Computed values

When carbon replacing nitrogen in β-Si₃N₄ (N site, CN = 3 (Si), d_avg = 1.74 Å, M = 1 μB (q = 0), 0 μB (q = -1), metastable at q = 0) is calculated with DD-r²SCAN + one-dimensional multiphonon theory with HSE06 coupling (remark: from an extrapolated curve; other routes probably dominate; such values missed their lab check badly, and real capture can be far faster), the direct multiphonon-emission cross section for valence-band hole capture at 300 K, q = -1 is 8e-19 cm².
We ran r²SCAN+rVV10//rev-vdW-DF2 on the reaction CH2CHCH* → CHCHCH* + H* on Ni(111) (remark: the same calculation in rev-vdW-DF2 missed its lab check) and found that its reaction barrier measured from the adsorbed reactant is 0.50 eV.
We ran r²SCAN + a Boltzmann size-effect model on YCu₂Si₂ (#139) (monocrystalline, zero surface specularity, mean over crystallographic orientations) (remark: not checked against measurements; its bulk resistivity comes from a calculation that missed its lab check) and found that its resistivity of a 5 nm wide square wire at 295 K is 40.8 micro-ohm cm, its resistivity of a 10 nm wide square wire at 295 K is 25.3 micro-ohm cm, its resistivity of a 20 nm wide square wire at 295 K is 17.4 micro-ohm cm and its resistivity of a 50 nm wide square wire at 295 K is 12.7 micro-ohm cm.
When the band of the symmetric Ge-H stretch of GeH2 bonded to Ge and Si (one mode per cell) at the reacting site after the step Ge2H6(g) → Ge2H5* + H* (at neighbouring atoms of two dimers in one row (bare Si and bare Si)) on Si(001)-2×1 surface without adsorbates (2.4 nm² surface cell) is calculated with GGA-PBEsol (remark: not checked against measurements; the product may have lower forms; rough, from few k-points), the total in-plane IR intensity per cell (both components added) is 44 km/mol.
We ran optB88-vdW//r²SCAN+rVV10 on the reaction SiH2(NEt2)2 → SiH(NEt2)2* + H* (SiH2(NEt2)2 = bis(diethylamino)silane) on clean molybdenum (110) surface (surface cell area 1.12 nm²) (remark: not checked against measurements) and found that its reaction energy from the separated reactants to the adsorbed products is -3.28 eV.
When the reactant complex of the gas-phase abstraction Ru(EtCp)2 + CH3 → Ru(cyclo[C(CH2CH2)CHCHCHCH])(EtCp) + CH4 (spin multiplicity 2) is calculated with ωB97X-D3(BJ), the distance between the C and H atoms whose bond is broken in the reaction is 1.10 Å, the C–H Mayer BO (bond cleaved in the reaction) is 0.97, the C-H internuclear distance for the bond formed in going from reactants to products is 3.52 Å and the Mayer bond order (MBO) of the C–H bond created during the reaction is 0.00.
We ran HSE on an O vacancy near the interface of Si2N2O on Si(001) (1.8 Å into the amorphous Si2N2O from interface 2, at a site bonded to 2 Si) (remark: one site in one model; this method missed its lab check) and found that its A_iso(29Si) of the atom with the highest spin population, q = +1 is -956.5 MHz.
When Cl_ad on free-standing ML phosphorene is calculated with HSE (remark: such sites, shapes and spins missed their lab check), the overall spin moment when the charge is +1 is 0.0 Bohr magnetons, the nearest-neighbor distance of the Cl atom (to P) in the +1 charge state is 2.02 Å, the height of the Cl atom above the outermost atomic plane (q = +1) is 1.74 Å, the Bader charge of the Cl atom in charge state +1 is -0.55 e, the overall spin moment when the charge is 0 is 1 Bohr magnetons and the nearest-neighbor distance of the Cl atom (to P) in the 0 charge state is 2.19 Å.
When Ag migration by the vacancy mechanism in NiSi (Pnma) (on Ni's site, paired with a vacancy of Ni, axes b < a < c, rich limits set by the pure elements or spontaneous vacancies, ignoring other compounds) is calculated with RPBE on r²SCAN geometries (remark: the same calculation in r2SCAN missed its lab check; an upper bound; diffusion in real samples may be far faster), the activation energy of diffusion with equilibrium vacancies, Ni-rich is 4.08 eV and the activation energy of diffusion with equilibrium vacancies, Si-rich is 3.15 eV.
We ran a mean-field microkinetic model on r²SCAN+rVV10//rev-vdW-DF2 (worse than guessing on published processes) on the CpIr(CO)2/purge/N₂O/purge sequence for thermal Ir ALD on Ir(111) (doses: 10 Pa for 2 s then 100 Pa for 10 s, with 5 s purges) (remark: this model missed its lab check; the precursor already loosens a ligand as it lands; the model has no sink for the precursor's carbon, so any that stays limits growth) and found that its T_low of the atomic layer deposition window, scanned from 50 to 400 °C is 350 °C.
We ran PBEsol ΔSCF on HSE06 geometries on an Al atom (bonded to 5 O at 1.82 to 1.97 Å; 1.6 Å from the defect's centre; 0.1 Å into the amorphous ZrO2 from the interface) at an O vacancy (charge +1; spin moment 1 μB; 1.7 Å into the amorphous ZrO2 from the interface) in a stack of a-ZrO₂/a-Al₂O₃ stack (remark: atoms' shifts narrowly missed their lab check; one small model of the interface; includes a wider rearrangement of the stack; the carrier is trapped on other atoms nearby; the frozen core made Al's shifts 12% off in test molecules) and found that its initial-state part of the defect-induced Al 2p BE shift (same atom, with vs. without the defect) is -0.08 eV and its final-state contribution to the Al 2p core-level shift relative to the same atom without the defect is -0.03 eV.
When the fluorine adatom on γ-phase TiAl(110) with Al as the outermost layer is calculated with RPBE//rev-vdW-DF2 (remark: the same calculation in rev-vdW-DF2 missed its lab check on binding energies), the harmonic Gibbs free energy of adsorption at 10 Pa and 200 °C is -3.85 eV, the harmonic Gibbs free energy of adsorption at 10 Pa and 300 °C is -3.64 eV and the harmonic Gibbs free energy of adsorption at 10 Pa and 400 °C is -3.43 eV.
When an α-In₂Se₃ vdW bilayer stacked AcBbA BcCaB with fourfold coordination in the two inner cation planes (1 GPa out-of-plane compression, bottom-to-top site notation, anions capitalized) is calculated with r²SCAN+rVV10 (remark: not checked against measurements; a layer's own planes slip at some shifts, so it may keep its form only by symmetry), the valence band maximum at 0.30 of the way from Γ to M relative to the upper vacuum level is -6.724 eV, the contribution of layer 1 from the bottom to the valence band maximum is 19 %, the contribution of layer 2 from the bottom to the valence band maximum is 81 %, the conduction band minimum at Γ relative to the top vacuum level is -5.792 eV, the contribution of layer 1 from the bottom to the conduction band minimum is 48 % and the contribution of layer 2 from the bottom to the conduction band minimum is 52 %.
We ran transition-state theory on rev-vdW-DF2//r²SCAN+rVV10 on (cyclopentadienyl)tris(dimethylamido)hafnium adsorbed on a full inhibitor layer of trimethoxy(propyl)silane (bound by Si(nPr)(OMe)3 + H* → SiC5H13O2* + CH4O; 2.5 per nm²), less one molecule per cell, on a-HfO₂ with an OH site density of 6.7 sites/nm² (1.19 nm² surface unit cell, gas-phase pressure of 10 Pa) (remark: not checked against measurements; one patch of a glass that a learned potential made; with estimated vibrations) and found that its log10 of the equilibrium site occupancy (fraction of sites) by the intact molecule at 250 °C, neglecting reactions is -7.2.
When BH₂N(C(CH₃)(NCH₃))(CH₃) on Cu(111) is calculated with rev-vdW-DF2 (remark: this method missed its lab check on binding energies), the harmonic Gibbs free energy of adsorption at 10 Pa and 200 °C is 0.30 eV, the harmonic Gibbs free energy of adsorption at 10 Pa and 300 °C is 0.60 eV and the harmonic Gibbs free energy of adsorption at 10 Pa and 400 °C is 0.90 eV.
When the model's 35 Si atoms bonded to four O in the amorphous SiO2 in a stack of a-La₂O₃/a-SiO₂ stack is calculated with PBEsol on HSE06 geometries (remark: atoms' shifts narrowly missed their lab check; one small model of the interface; the frozen core made Si's shifts 12% too large in test molecules), the mean initial-state Si 2p BE shift vs. the mean line inside the a-SiO₂ is -0.34 eV, the minimum Si 2p binding-energy shift in the initial-state approximation, referenced to the mean line inside the amorphous SiO₂ layer is -1.67 eV and the highest initial-state Si 2p binding energy shift with respect to the average inside the a-SiO₂ is 0.29 eV.
We ran r²SCAN-D4//ωB97X-D3(BJ) on the gas-phase dissociative ionization e⁻ + ZrMeCl3 → ZrCl3⁺ + CH3 + 2 e⁻ (remark: not checked against measurements) and found that its thermochemical onset at 0 K is 10.62 eV.
We ran LAK on r²SCAN geometries on an O atom (bonded to 3 In; 3.50 Å from the defect) at interstitial H (charge -1; as a hydroxyl; nearest metals Zn at 2.6 Å, In at 2.7 Å, In at 2.8 Å, Zn at 2.9 Å and In at 3.1 Å) in amorphous indium zinc oxide with an atomic In:Zn ratio of 2:1 (remark: such values missed their lab check; a learned potential made the glass; it may ionize in a larger cell; metals trap two of the electrons, and in HSE06 such forms are almost never as stable as charge +1) and found that its ¹⁷O C_Q is 3.06 MHz.
We ran r²SCAN+rVV10 on the reaction [C2H2N3]* + Ru(tmm)(CO)3 → [C2H2N3]Ru(tmm)(CO)2* + CO (Ru(tmm)(CO)3 = tricarbonyl(trimethylenemethane)ruthenium) at a full inhibitor layer of 1,2,4-triazole (bound by triazole → C2H2N3* + ½ H2; 5.6 per nm²) on bare TiN(100) surface (surface cell area 1.78 nm²) (remark: its electronic state is in doubt) and found that its d_TS(Ru–N), reacting atoms is 2.20 Å and its d_TS(Ru–C), reacting atoms is 2.57 Å.
When Cl adatom on Rh(111) is calculated with detailed balance with unit sticking on r²SCAN+rVV10//rev-vdW-DF2 (remark: the same calculation in rev-vdW-DF2 missed its lab check on binding energies; the slab's lower magnetic state isn't used), the log10 of the rate constant for desorption in s⁻¹ at 200 °C is -25.6, the log10 of the rate constant for desorption in s⁻¹ at 300 °C is -18.7 and the log10 of the rate constant for desorption in s⁻¹ at 400 °C is -13.7.
When the Shockley partial with its Burgers vector at 90° to the dislocation line in AlP (#216) (Burgers vector 1/6⟨112⟩, line along ⟨110⟩, glide plane (111), core structure: glide set, with the single-period reconstruction, dipole array with cores 19 Å apart) is calculated with dielectric-dependent r²SCAN hybrid on r²SCAN geometries (remark: the same calculation in HSE06 missed its lab check; the cell has little or no gap, so it may not be converged), the topmost filled level over both cores, measured from the top of the bulk valence band, at a bulk gap of 2.58 eV is 1.27 eV and the energy of the lowest empty state with respect to the top of the bulk valence band, taken over both cores, at a bulk energy gap of 2.58 eV is 1.80 eV.
We ran PBE0-D3(BJ)/SMD//B3LYP-D4 on the aqueous Ge–Te oxidation reaction between Br₂ and the GeH₂(OH)–TeGeH₃ molecular cluster model of GeTe (1 M etchant, +3 explicit H2O, multi-step oxidation) (remark: this method missed its lab check; the change with temperature is unreliable; rough, as its top isn't a saddle) and found that its log10 of the reaction rate per bond in 1/s from the Eyring equation at 80 °C with 1 M etchant is 7.7.
We ran GGA-PBEsol on polar orthorhombic (Pca21) Hf0.5Zr0.5O2 with Ta on 3.12% of the cation sites and N on 1.56% of the anion sites (stress-free, one quasi-random Zr16Hf15TaO63N cell, uniform polarization reversal through the tetragonal structure) (remark: not checked against measurements) and found that its polarisation switching barrier is 58.5 meV per formula unit, its reaction energy of polarization switching, E_final − E_initial, without dopant rearrangement is -0.3 meV per formula unit and its P_s along c (ΔP/2) is 54.3 μC cm⁻².
We ran transition-state theory on rev-vdW-DF2//r²SCAN+rVV10 on the reaction Hf(NEtMe)4 → Hf(NEtMe)3* + NEtMe* (Hf(NEtMe)4 = tetrakis(ethylmethylamido)hafnium) at a full inhibitor layer of butanal (bound by butanal → C4H7O* + ½ H2; 3.8 per nm²) on clean ruthenium (0001) surface (1.57 nm² surface unit cell, gas-phase pressure of 10 Pa) (remark: not checked against measurements; from a constrained structure, not a true saddle; the final products' energy is unknown; the inhibitors move aside, over an unknown barrier; with estimated vibrations) and found that its log10 of the site-normalized net reaction rate in s⁻¹ at 150 °C, with competing channels neglected is -29.4, its log10 of the site-normalized net reaction rate in s⁻¹ at 250 °C, with competing channels neglected is -25.1 and its log10 of the site-normalized net reaction rate in s⁻¹ at 350 °C, with competing channels neglected is -22.2.
We ran optB88-vdW//rev-vdW-DF2 on the surface reaction N(CH₃)₂(ads) → CH₃NCH₂(ads) + H(ads) on the Mo/N-terminated (001) plane of β-Mo₂N (remark: the same calculation in rev-vdW-DF2 missed its lab check) and found that its reaction barrier measured from the adsorbed reactant is 0.58 eV.
When a Pca2_1 Hf₀.₅Zr₀.₅O₂ (001) slab in vacuum (12 cation layers) (polar axis [001], Hf planes alternating with Zr planes, adsorbed F⁻ (positive face) and F on O sites (negative face), each at a coverage of 1 per 26 Å²) is calculated with one-shot HSE06 on r²SCAN+rVV10 orbitals and geometries (remark: this method missed its lab check; the k-mesh can miss a band edge), the ionisation potential from the bulk valence band maximum at the positively polarised face is 7.67 eV and the ionization energy (IE) from the bulk VBM at the face with negative polarization charge is 8.13 eV.
We ran r²SCAN on an In atom (neighbours O at 2.08, 2.14, 2.20, 2.30 and 2.57 Å; H at 1.77 Å; nearest metal Ga at 3.05 Å; 1.77 Å from the defect) at an O vacancy holding one H (charge -1; as H on metal; the missing O was bonded to 4 In; nearest metals In at 2.0 Å, In at 2.1 Å, In at 2.2 Å, In at 2.8 Å and Ga at 3.3 Å) in amorphous indium gallium oxide with an atomic In:Ga ratio of 1:2 (remark: such values missed their lab check, which had only other elements; a learned potential made the glass; metals trap two of the electrons, and in HSE06 such forms are almost never as stable as charge +1) and found that its ¹¹⁵In NMR quadrupolar coupling parameter C_Q is -303 MHz and its quadrupole asymmetry parameter η is 0.57.
When gaseous SnH2(PH3)⁻ (doublet, in loosely held pieces, anion of: dihydrido(phosphine)tin) is calculated with ωB97X-D3(BJ), the net Hirshfeld charge on the Sn atom is -0.53 e and the net Hirshfeld spin population at the Sn site is 0.92.
We ran r²SCAN on tetragonal (P42/nmc) ZrO2 with Si on 6.25% of the cation sites (clamped to the polar phase's (001) plane at -3% biaxial strain, in its own lowest orientation, one quasi-random Zr30Si2O64 cell) (remark: not checked against measurements; the tetragonal cell is distorted, and is tetragonal only on average) and found that its mean high-frequency relative permittivity is 4.90.
We ran ωB97M-V/SMD//B3LYP-D4 with no outer waters on [VOF(OH)₂] (solvent: water) (tetrahedral geometry, singlet state) and found that its V IAO atomic charge is 1.56 e, its partial charge of the coordinated fluorine atom in the intrinsic atomic orbital basis is -0.51 e, its mean q_IAO per OH ligand is -0.29 e, its q_IAO(O_oxo) is -0.48 e and its IAO charge on the most positive H is 0.437 e.
When Cl on O's site in amorphous InGaZnO4 (cooled at 3 K/ps) (charge +1, as a chloride ion, with Cl bonded to Zn at 2.40 Å, In at 2.55 Å, Zn at 2.85 Å) is calculated with r²SCAN (remark: a learned potential made the glass), the highest harmonic wavenumber of the defect with the host atoms frozen is 272 cm⁻¹ and the net charge on that Cl (Bader partitioning) is -0.66 e.
We ran r²SCAN-D4/SMD//B3LYP-D4 with 12 explicit outer waters on the acid dissociation [Zn(C₂H₃O₂)(H₂O)₅]⁺(aq) ⇌ [Zn(C₂H₃O₂)(OH)(H₂O)₃](aq) + H₂O + H⁺(aq) (ligand, in any protonation state: acetate) (remark: the same calculation in ωB97M-V/SMD missed its lab check; the method's mean absolute error on like measurements is 2.6 log units) and found that its pKa value at 25 °C is 6.1.